compound, space group, system, observed, functional, remark, result
Ag2SiSeS2, No. 44, -, -, r2SCAN+rVV10, -, volume per atom 22.1 Å³/atom
NbNd2KO6, No. 12, (001) surface, -, r2SCAN, 4f levels left out, valence band maximum below the vacuum level 4.34 eV
SrSi7N10, No. 7, (100) surface, -, band alignment in G0W0 (on r2SCAN's bands), from the mean of two faces 0.5 eV apart, "E_vac − E_VBM (G0W0, lowest-energy surface) 6.77 eV; depth of the G0W0 conduction band minimum below the vacuum level at the most stable surface 0.73 eV"
FeLa2LiO6, No. 148, start: r²SCAN, -, spin-polarised G0W0@r2SCAN (with PBEsol+U's spin-orbit coupling added), -, "r2SCAN+G0W0 band gap with SOC 2.44 eV; splitting between majority- and minority-spin CBMs in r²SCAN-based G0W0 with spin-orbit interaction 0.00 eV; energy of the lowest unoccupied d level above the conduction band minimum (G0W0 on r2SCAN, with SOC) 0.00 eV"
Y2O4, No. 12, -, -, HSE06, -, calculated direct gap Eg^dir 5.87 eV; density ρ 5.22 g/cm^3; formation energy ΔEcp relative to the most competing phases 27 meV per atom
Ga5FeSc, No. 123, (112) surface, -, r2SCAN, -, surface energy per unit area 1.22 J m-2
Cu2SrO2, No. 141, -, -, "a learned potential, on slabs that it relaxed and DFT didn't", -, "area-weighted surface energy of the Wulff shape (MLIP-relaxed slabs, no DFT relaxation) 0.95 J m-2; surface area share of the dominant form in the equilibrium morphology (slabs relaxed by ML potential, not DFT) 57 %; equilibrium morphology flatness from MLFF-optimised slabs without DFT re-optimisation 1; Wulff shape elongation (MLIP-relaxed slabs, no DFT relaxation) 1.07; Wulff shape sphericity (MLIP-relaxed slabs, no DFT relaxation) 0.893"
TaHfSi, No. 139, -, -, r2SCAN+rVV10, -, relative area of the {001} form in the equilibrium morphology 17.5 %
Al5Ni2La, No. 71, "(121) surface, no spin", -, r2SCAN, -, surface energy per unit area 1.54 J m-2
ScTeSe4, C2/m, (40-1) surface, -, r2SCAN+rVV10, -, surface energy per unit area 0.22 J m-2
Ga2Co5Fe, No. 139, (101) surface, -, r2SCAN, -, WF 4.27 eV
pyrochlore Sn2Gd2O7, -, (110) surface, -, r2SCAN, -, surface energy per unit area 2.04 J m-2
InRh3Sc2, No. 164, -, -, r2SCAN, -, vF (rms) 3.96 10⁵ m/s; ωp (E ∥ a) 2.17 eV; ωp (E ∥ b) 2.17 eV; Drude plasma frequency for E ∥ c 2.07 eV
BeZnTe2, No. 122, "(110) surface, slab: large", -, the study of adsorption in HSE06+D4 (starting from r2SCAN+rVV10's structures), -, ΔE_ads(H2O) at the HSE06-D4 level -1.17 eV
SnPt6Zr, No. 123, (111) surface, -, r2SCAN+rVV10, -, WF 4.91 eV
rock-salt CdS, Fm-3m, -, "CdS (wurtzite, P63mc): band gap 2.5 eV; CdS (wurtzite, zincblende): band gap 2.42 eV (300 K, direct)", HSE06, -, calculated direct gap Eg^dir 2.77 eV; calculated Eg^SOC 1.23 eV
CoMoB, No. 62, (210) surface, -, "BEEF-vdW, on RPBE's structures", -, "ΔE_ads of H* (DFT, BEEF-vdW) -0.68 eV; BEEF-vdW-computed energy of adsorption for CO -1.92 eV; difference in adsorption energies (H minus CO) at the BEEF-vdW level 1.23 eV"
Dy2AsSe, Pmmn, -, -, r2SCAN+rVV10, -, density ρ 8.37 g/cm^3; formation energy ΔEcp relative to the most competing phases -4 meV per atom; density of states at the Fermi energy 0.26 per eV per atom
Ti3B3N, Cmcm, -, -, r2SCAN, -, density ρ 4.79 g/cm^3; formation energy ΔEcp relative to the most competing phases 20 meV per atom; cohesive energy of the solid 6.63 eV/atom; density of states at the Fermi energy 0.27 per eV per atom
PmHO, No. 166, -, -, DD-r2SCANH, 4f levels left out, difference between the lowest direct and fundamental band gaps (E_dir − Eg) in DD-r2SCANH 0.81 eV
BaC2O2N4·3H2O, P21/c, (110) surface, -, r2SCAN+rVV10, -, surface energy per unit area 0.33 J m-2
Eu3PbO, Pm-3m, -, -, r2SCAN, -, site magnetic moment (max.) 6.69 Bohr magnetons; net magnetization 1.92 T; absolute value of the spin polarization at EF 96 %; energetic preference for ferromagnetism over the lowest-lying alternative ordering 22 meV per magnetic atom
KDP-type NH6AsO4, -, -, -, HSE06, -, net spin moment 0.00 μB per atom
orthorhombic perovskite ZrSrO3, No. 62, -, -, DD-r2SCANH with spin-orbit coupling, -, difference between the lowest direct and fundamental band gaps (E_dir − Eg) in DD-r2SCANH 0.03 eV